First-principles data

## ordered ZnS₀.₂₅Se₀.₇₅ in #7
DFT-r2SCAN results
energy relative to the Pmn21 ordering: 1.858 meV per atom

## Pb₃S₄Sn in #51
DFT-PBEsol results
remark: doubtful: the cells may differ in a second way, such as a distortion that only some of them made, so their differences needn't come from the stated change
energy relative to the Pmn21 ordering: 1.550 meV per atom

## SSeSn in #6
r2SCAN+D3(BJ) results
energy relative to the Pmn21 ordering: 4.876 meV per atom

## AgInS₂ in #115
DFT-PBEsol results
energy relative to the Pmn21 ordering: -62.89 meV per atom

## MgHF in Ima2
PET-MAD-S 1.6 (machine-learned potential) results
energy relative to the Pmn21 ordering: -0.830 meV per atom